{"compound": "hexagonal SSeTa", "space_group": "P6₃mc", "method": "r2SCAN", "crystallographic density D_x [g/cm³]": 7.37, "signed distance to the hull of all other phases (positive above) [meV/atom]": 2, "E_coh per atom [eV atom⁻¹]": 5.55, "DOS(E_F) [per eV per atom]": 0.49}